First-principles data

Calculations on cubic HfLaN₂ [Fd-3m, #227] with r²SCAN, for the best-conducting or the mean polarisation yield an energy of the lowest plasmon for the best-conducting or the mean polarisation of 2.16 eV.
With HSE06, we obtain for triclinic LiNa₂K₃AsP₁₇ [P1, #1] a calculated band gap of 2.31 eV.
Calculations on trigonal Mo₃HgSe₆ [P-3m1, #164] with r²SCAN+rVV10 yield a bulk modulus of 47 GPa.
With r²SCAN+rVV10, we obtain for tetragonal ordered Mg₀.₂₅Zn₀.₇₅Se [I-42m, #121] a density of 4.77 g/cm³, an energy above competing phases of 16 meV/atom and a cohesive energy of 3.17 eV/atom.
As measured, Al2O3 (R-3c) has a thermal conductivity of 0.29 W/(cm K), or 29 W/(m K) (ceramic, sintered). Calculations on rhombohedral Al₂O₃ [R-3c, #167] (temperature: 300) with Boltzmann equation in PET-MAD, on a structure that the potential relaxed and DFT didn't yield a mean lattice thermal conductivity at 300 K by the Boltzmann equation in a learned potential of 31.10 W/(m K), a lattice thermal conductivity in its best direction at 300 K by the Boltzmann equation in a learned potential of 33.62 W/(m K), a lattice thermal conductivity in its worst direction at 300 K by the Boltzmann equation in a learned potential of 29.85 W/(m K), a ratio of the best direction's lattice thermal conductivity to the worst's at 300 K by the Boltzmann equation in a learned potential of 1.13, a mean lattice thermal conductivity with one isotope of each element at 300 K by the Boltzmann equation in a learned potential of 31.15 W/(m K) and a mean width of the phonons, as a share of their frequency, at 300 K by the Boltzmann equation in a learned potential of 0.84 %.
Calculations on triclinic Au₃CuO₆ [P1, #1] with r2SCAN yield a density of 10.02 g/cm³, an energy above competing phases of 37 meV/atom and a cohesive energy of 3.35 eV/atom.
With r2SCAN, we obtain for CuIn8O8 [Fm-3m] a width of the hyperbolic range of photon energy of 0.00 eV, a chroma C* of 13, a lightness L* of 59, a redness a* of -10, a yellowness b* of -9 and a least plasma energy over polarisations of 2.50 eV.
With r2SCAN, we obtain for tetragonal Ga₂ZnCo₄Fe₄Ti [I-4m2, #119] a calculated band gap of 0.00 eV.
With r²SCAN with the gap of HSE06, with independent particles, we obtain for YCu3S3 [R-3] a highest principal refractive index at 1310 nm of 2.96.
Calculations on rhombohedral Ti₄FeZn₃O₁₂ [R3, #146] with r2SCAN yield a shear modulus of 78 GPa and a Young's modulus of 207 GPa.
With r2SCAN, we obtain for the (0001) facet of trigonal Ga₉Cu₃₇Si₆ [P3, #143] a surface energy of 1.22 J/m2.
With r2SCAN, we obtain for cubic AlBi₁₂O₂₀ [I23, #197] a density of 9.19 g/cm³, an energy above competing phases of 31 meV/atom, a cohesive energy of 4.06 eV/atom and a states at Fermi level of 0.38 per eV per atom.
With r²SCAN+U, we obtain for orthorhombic Mo₂Tm₂O₇ [Cmc2₁, #36] (remark: 4f levels left out) a calculated band gap of 1.18 eV.
With at 0 K, r²SCAN, we obtain for tetragonal ordered LiMg₀.₅Hg₀.₃₇₅Zn₀.₁₂₅P [P-4, #81] a largest clamped Pockels coefficient r of 8.23 pm/V, a clamped n³r in the best direction of 213.4 pm/V and a largest clamped n³r over the permittivity along the field of 12.30 pm/V.
With r2SCAN, we obtain for triclinic Nb₄Ti₅Al₂Li₄O₂₅ [P1, #1] a density of 3.89 g/cm³, an energy above competing phases of 95 meV/atom and a cohesive energy of 6.31 eV/atom.
With DD-r²SCANH with spin-orbit coupling, we obtain for AgGaAl2Sb2Te2 [P-4m2] a calculated band gap of 1.14 eV.
Calculations on orthorhombic SnCs₂Cl₄ [Pnma, #62] with a learned potential, harmonic, on a structure that the potential relaxed and DFT didn't yield a lowest optical phonon at Γ (negative if imaginary) by a learned potential of -47 cm⁻¹, a highest phonon at Γ without the LO shift by a learned potential of 267 cm⁻¹, a lowest phonon among the waves that double the cell (negative if imaginary) by a learned potential of -47 cm⁻¹, a most imaginary phonon (negative, or 0 if there is none) by a learned potential of -47 cm⁻¹ and a top of the phonon spectrum by a learned potential of 267 cm⁻¹.
Calculations on the (210) surface of Ba2MgTaO6 [Fm-3m] with r²SCAN+rVV10 yield a surface energy of 1.22 J/m2.
With r2SCAN, we obtain for SnSi4 [R-3m] a shear modulus of 54 GPa and a Young's modulus of 133 GPa.
Calculations on orthorhombic SnPtTe [Pca2₁, #29] with HSE06 yield a net magnetic moment of 0.00 μB/atom.
Calculations on tetragonal AlAgGeSe₄ [I-4, #82] with r²SCAN+rVV10 yield a lattice thermal conductivity along a at 300 K by the Boltzmann equation in r2SCAN of 2.19 W/(m K), a lattice thermal conductivity along b at 300 K by the Boltzmann equation in r2SCAN of 2.19 W/(m K), a lattice thermal conductivity along c at 300 K by the Boltzmann equation in r2SCAN of 2.22 W/(m K), a free path beyond which half of the heat is carried at 300 K by the Boltzmann equation in r2SCAN of 56.8 nm, a mean lattice thermal conductivity with one isotope of each element at 300 K by the Boltzmann equation in r2SCAN of 2.22 W/(m K) and a share of the heat-carrying phonons' scattering that is by four-phonon collisions at 300 K by the Boltzmann equation in r2SCAN of 14.9 %.
With r²SCAN+rVV10, we obtain for monoclinic ordered Rb₂Mg₁.₅Hg₁.₅Te₄ [C2, #5] a calculated band gap of 1.95 eV.
Calculations on the (100) facet of alpha-FeSi₂ with r2SCAN yield a surface energy of 1.94 J/m2.
Calculations on spinel Rh₂MgO₄ [Fd-3m, #227] with HSE06 yield a calculated least direct gap of 3.12 eV.
With r²SCAN+rVV10 with independent particles and G0W0's gap, where absorption reaches 1 per μm, we obtain for orthorhombic GaNaAs₄ [Pnma, #62] (gap: G0W0, wavelength: 589, thickness: 30) a photon energy at which absorption reaches 1 per μm of 1.17 eV.
Calculations on NH4LiZnBr4 [Pna21] with HSE06 yield a calculated band gap of 5.28 eV.
With r²SCAN+rVV10, we obtain for triclinic AlGaH₄S₂BrCl₅ [P1, #1] a net magnetic moment of 0.00 μB/atom.
With HSE06, we obtain for monoclinic Ge₅P₁₂Te₅ [Pm, #6] a calculated band gap of 0.00 eV.
Calculations on tetragonal PbIn₂CdP₄ [I-4, #82] with r²SCAN+rVV10 yield a density of 5.36 g/cm³, an energy above competing phases of 92 meV/atom and a cohesive energy of 3.14 eV/atom.
Calculations on LiZr4S7 [R3m] with r²SCAN+rVV10 yield a net magnetic moment of 0.00 μB/atom.
With r2SCAN, we obtain for the (111) facet of orthorhombic NbGe₂ [Fddd, #70] a surface energy of 1.25 J/m2.
Calculations on FeCoNi2 [P4/mmm] (transition: Curie) with r²SCAN linear response yield a mean-field Curie temperature by linear response of 2274 K, a Curie-Weiss temperature by linear response of 2180 K, a magnon bandwidth by linear response of 672 meV and a spin-wave stiffness by linear response of 876 meV Å².